amorphous-phase InGaZnO4, O atom (bonded to 2 In, 1 Ga and 1 Zn; 3.03 Å from the defect) at an O vacancy (charge +2; the missing O was bonded to 1 Ga and 2 Zn; nearest metals Zn at 2.6 Å, Zn at 2.8 Å, Zn at 2.9 Å, Ga at 2.9 Å and Ga at 3.5 Å) / r2SCAN (remark: such values missed their lab check; a learned potential made the glass) / oxygen-17 quadrupolar coupling C_Q -4.73 MHz / asymmetry parameter η of the electric field gradient tensor 0.23
amorphous-phase Ga2O3, O atom (bonded to 3 Ga; 3.05 Å from the defect) at an O vacancy (charge +2; the missing O was bonded to 3 Ga; nearest metals Ga at 1.9 Å, Ga at 2.1 Å, Ga at 2.3 Å, Ga at 3.0 Å and Ga at 3.1 Å) / r2SCAN (remark: such values missed their lab check; a learned potential made the glass; includes a lasting rearrangement of the glass) / oxygen-17 quadrupolar coupling C_Q 6.25 MHz / asymmetry parameter η of the electric field gradient tensor 0.40
amorphous In-Ga-Zn oxide (In:Ga:Zn = 2:1:1), O atom (bonded to 2 In and 1 Zn; 3.42 Å from the defect) at interstitial H (charge -1; as a hydroxyl; nearest metals Zn at 2.4 Å, Ga at 2.9 Å, In at 2.9 Å, In at 2.9 Å and In at 3.0 Å) / HSE06 on r²SCAN geometries (remark: such values missed their lab check; a learned potential made the glass; it may ionize in a larger cell; metals trap two of the electrons, and in HSE06 such forms are almost never as stable as charge +1) / oxygen-17 quadrupolar coupling C_Q 2.46 MHz
amorphous indium zinc oxide with an atomic In:Zn ratio of 1:2, O atom (bonded to 1 In and 3 Zn; 3.46 Å from the defect) at interstitial H (charge +1; as a hydroxyl; nearest metals Zn at 2.5 Å, Zn at 2.6 Å, In at 2.6 Å, In at 2.6 Å and Zn at 2.8 Å) / HSE06 on r²SCAN geometries (remark: such values missed their lab check; a learned potential made the glass) / oxygen-17 quadrupolar coupling C_Q 1.91 MHz
amorphous indium gallium oxide with an atomic In:Ga ratio of 2:1, O atom (neighbours Ga at 1.88 Å (which has 4 O), Ga at 1.90 Å (4 O), In at 2.13 Å (5 O); 2.63 Å from the defect) at interstitial H (charge -1; as H on metal; nearest metals In at 1.9 Å, Ga at 2.4 Å, In at 2.6 Å, Ga at 2.9 Å and In at 3.0 Å) / HSE06 on r²SCAN geometries (remark: such values missed their lab check; a learned potential made the glass; usually not the lowest form at this charge) / oxygen-17 quadrupolar coupling C_Q -4.39 MHz / asymmetry parameter η of the electric field gradient tensor 0.45
amorphous InGaZnO_x (In/Ga/Zn molar ratio 1/1/2), O atom (bonded to 2 In and 1 Ga; 3.38 Å from the defect) at an O vacancy holding one H (charge +1; as H on metal; the missing O was bonded to 2 In and 2 Zn; nearest metals Zn at 1.9 Å, In at 2.1 Å, In at 2.5 Å, Zn at 3.0 Å and Ga at 3.4 Å) / r2SCAN (remark: such values missed their lab check; a learned potential made the glass) / oxygen-17 quadrupolar coupling C_Q 3.59 MHz / asymmetry parameter η of the electric field gradient tensor 0.78
amorphous InGaZnO_x (In/Ga/Zn molar ratio 2/1/2), O atom (bonded to 2 In, 1 Ga and 1 Zn; 2.89 Å from the defect) at an O vacancy holding two H (charge +2; as one H on metal and a hydroxyl; the missing O was bonded to 3 In and 1 Ga; nearest metals Ga at 1.8 Å, In at 2.3 Å, In at 2.5 Å, In at 2.5 Å and Ga at 3.6 Å) / r2SCAN (remark: such values missed their lab check; a learned potential made the glass) / oxygen-17 quadrupolar coupling C_Q 2.97 MHz / asymmetry parameter η of the electric field gradient tensor 0.50
amorphous InGaZnO_x (In/Ga/Zn molar ratio 1/2/1), O atom (bonded to 1 In and 2 Ga; to 1 In, 2 Ga and 1 Zn without the defect; 1.90 Å from the defect) at interstitial H (charge +1; as a hydroxyl; nearest metals Ga at 2.4 Å, In at 2.6 Å, In at 2.7 Å, In at 2.9 Å and In at 3.0 Å) / HSE06 on r²SCAN geometries (remark: such values missed their lab check; a learned potential made the glass; the sign means little, as η is near 1) / oxygen-17 quadrupolar coupling C_Q 4.04 MHz
amorphous gallium zinc oxide with an atomic Ga:Zn ratio of 1:1, O atom (bonded to 2 Ga and 2 Zn; 2.74 Å from the defect) at interstitial H (charge -1; as H on metal; nearest metals Zn at 1.7 Å, Zn at 1.8 Å, Ga at 2.5 Å, Zn at 3.1 Å and Ga at 3.3 Å) / LAK on r²SCAN geometries (remark: such values missed their lab check; a learned potential made the glass; usually not the lowest form at this charge; the sign means little, as η is near 1) / oxygen-17 quadrupolar coupling C_Q 3.60 MHz
amorphous InGaZnO_x (In/Ga/Zn molar ratio 5/1/6), O atom (neighbours Zn at 1.97 Å (which has 4 O), Zn at 2.04 Å (4 O), In at 2.13 Å (4 O), In at 2.27 Å (6 O); 2.62 Å from the defect) at an O vacancy holding one H (charge +1; as H on metal; the missing O was bonded to 1 In, 1 Ga and 1 Zn; nearest metals Ga at 1.8 Å, In at 2.0 Å, Zn at 2.8 Å, In at 3.4 Å and Zn at 3.7 Å) / r2SCAN (remark: such values missed their lab check; a learned potential made the glass) / oxygen-17 quadrupolar coupling C_Q 2.72 MHz / asymmetry parameter η of the electric field gradient tensor 0.66
amorphous-phase In2O3, O atom (bonded to 3 In; 2.97 Å from the defect) at an O vacancy (charge +2; the missing O was bonded to 4 In; nearest metals In at 2.2 Å, In at 2.4 Å, In at 2.4 Å, In at 2.7 Å and In at 4.0 Å) / r2SCAN (remark: such values missed their lab check; a learned potential made the glass) / oxygen-17 quadrupolar coupling C_Q 6.02 MHz / asymmetry parameter η of the electric field gradient tensor 0.12
amorphous gallium zinc oxide with an atomic Ga:Zn ratio of 2:1, O atom (bonded to 2 Ga and 1 Zn; 3.89 Å from the defect) at an O vacancy (charge +2; the missing O was bonded to 3 Ga; nearest metals Ga at 2.2 Å, Ga at 2.2 Å, Ga at 2.8 Å, Ga at 3.3 Å and Zn at 3.4 Å) / r2SCAN (remark: such values missed their lab check; a learned potential made the glass; includes a lasting rearrangement of the glass) / oxygen-17 quadrupolar coupling C_Q 5.94 MHz / asymmetry parameter η of the electric field gradient tensor 0.28
amorphous InGaZnO_x (In/Ga/Zn molar ratio 4/1/1), O atom (bonded to 2 In and 2 Zn at 1.91 to 2.28 Å), pristine, quenched model 4 / r2SCAN (remark: such values missed their lab check; a learned potential made the glass) / oxygen-17 quadrupolar coupling C_Q 2.04 MHz / asymmetry parameter η of the electric field gradient tensor 0.26
amorphous indium zinc oxide with an atomic In:Zn ratio of 1:3, O atom (neighbours Zn at 1.95 Å (which has 4 O), Zn at 2.13 Å (4 O), In at 2.18 Å (5 O), In at 2.30 Å (6 O); 2.21 Å from the defect) at an O vacancy (charge +2; the missing O was bonded to 1 In and 4 Zn; nearest metals Zn at 2.0 Å, Zn at 2.0 Å, In at 2.3 Å, Zn at 2.8 Å and Zn at 2.9 Å) / r2SCAN (remark: such values missed their lab check; a learned potential made the glass) / oxygen-17 quadrupolar coupling C_Q 2.54 MHz / asymmetry parameter η of the electric field gradient tensor 0.59
amorphous InGaZnO_x (In/Ga/Zn molar ratio 2/1/3), O atom (bonded to 3 In; to 3 In and 1 Zn without the defect; 2.41 Å from the defect) at an O vacancy holding one H (charge -1; as H on metal; the missing O was bonded to 1 In, 2 Ga and 1 Zn; nearest metals Ga at 1.3 Å, In at 1.7 Å, Zn at 2.7 Å, Ga at 3.1 Å and Zn at 3.3 Å) / LAK on r²SCAN geometries (remark: such values missed their lab check; a learned potential made the glass; metals trap two of the electrons, and in HSE06 such forms are almost never as stable as charge +1; the sign means little, as η is near 1) / oxygen-17 quadrupolar coupling C_Q -3.85 MHz
amorphous InGaZnO_x (In/Ga/Zn molar ratio 1/1/4), O atom (bonded to 1 In, 1 Ga and 1 Zn at 1.81 to 2.15 Å), pristine, quenched model 3 / r²SCAN with semicore states (remark: such values missed their lab check; a learned potential made the glass) / oxygen-17 quadrupolar coupling C_Q 4.76 MHz
amorphous In-Ga-Zn oxide (In:Ga:Zn = 1:3:2), O atom (bonded to 1 In and 2 Ga; 3.17 Å from the defect) at interstitial H (charge +1; as a hydroxyl; nearest metals Zn at 2.5 Å, In at 2.7 Å, Zn at 2.8 Å, Ga at 3.0 Å and Zn at 3.0 Å) / r2SCAN (remark: such values missed their lab check; a learned potential made the glass) / oxygen-17 quadrupolar coupling C_Q 5.15 MHz / asymmetry parameter η of the electric field gradient tensor 0.29
amorphous InGaZnO_x (In/Ga/Zn molar ratio 4/2/3), O atom (bonded to 2 In and 1 Ga at 1.84 to 2.12 Å), pristine, quenched model 5 / HSE06 on r²SCAN geometries (remark: such values missed their lab check; a learned potential made the glass) / oxygen-17 quadrupolar coupling C_Q 4.98 MHz
amorphous indium gallium oxide with an atomic In:Ga ratio of 3:1, O atom (bonded to 3 In and 1 Ga; 2.88 Å from the defect) at an O vacancy (charge 0; the missing O was bonded to 1 In and 2 Ga; nearest metals Ga at 1.6 Å, Ga at 1.9 Å, In at 2.0 Å, Ga at 3.2 Å and In at 3.2 Å) / r2SCAN (remark: such values missed their lab check; a learned potential made the glass; the sign means little, as η is near 1) / oxygen-17 quadrupolar coupling C_Q 2.39 MHz / asymmetry parameter η of the electric field gradient tensor 0.97
amorphous InGaZnO_x (In/Ga/Zn molar ratio 3/1/1), O atom (bonded to 4 In; 3.17 Å from the defect) at an O vacancy (charge 0; the missing O was bonded to 2 In, 1 Ga and 1 Zn; nearest metals In at 1.4 Å, Ga at 1.7 Å, Zn at 2.5 Å, In at 2.5 Å and In at 3.7 Å) / r2SCAN (remark: such values missed their lab check; a learned potential made the glass) / oxygen-17 quadrupolar coupling C_Q 5.23 MHz / asymmetry parameter η of the electric field gradient tensor 0.28